| Crystal | System | Functional | Magnetic moment within the Si(NH2)'s atomic spheres (at 54.18 fs) [μB] | Magnetic moment within the Si(NH2)'s atomic spheres (at 66.18 fs) [μB] |
|---|---|---|---|---|
| rearranged form of α-cristobalite SiO2(101) with NH2 | recoil ejection of Si(NH2) from the surface, kick along the outward normal to the group Si(NH2) as a whole, which has 3 Si-O bonds to the surface and whose Si lies 2.35 Å below the highest atom, 1.63 nm² cell at 0 K, one trajectory after a recoil of 25.7 eV | r²SCAN molecular dynamics | 0.00 | 0.12 |